borophosphosilicate glass (BPSG) with 3 B and 2 P atoms per 14 Si atoms (Si₂₈B₆P₄O₇₅ cell), reaction B-O + H2S → B-SH + H-O of one molecule with one B-O bond, at one 1.37 Å bond picked for a low transition state, with the attacked B bonded to 3 O, and the leaving O to 1 B and 1 Si at an angle of 118° to the bond / r2SCAN+rVV10 (remark: the glass is a bond-switching model; the attacked bond doesn't fully break; a higher saddle may lie on the way) / zero-point vibrational energy (ZPVE) correction to the saddle-point energy relative to the free molecule and the gas-free glass: 0.01 eV
a-Si₃N₄ (NH₂ areal density = 4.3 nm⁻², NH areal density = 4.3 nm⁻²), etch step (*N)2(*NH)Si(NH2) + HF(g) + NH3(g) → (*N)(*NH)SiF(NH2) + *NH + NH3(g) (HF breaking the Si-N back bond (to *N), with NH3 as the proton's relay), at the Si that starts bonded to N at 1.71, N at 1.71, N at 1.81 and N at 1.85 Å, whose 1.81 Å bond breaks, 1.16 nm² cell / r2SCAN+rVV10 (remark: one patch of a glass that a learned potential made; one site of one small amorphous model; the surface is metastable, as it has a lower form) / zero-point energy correction to the TS energy with respect to the isolated reactants: 0.19 eV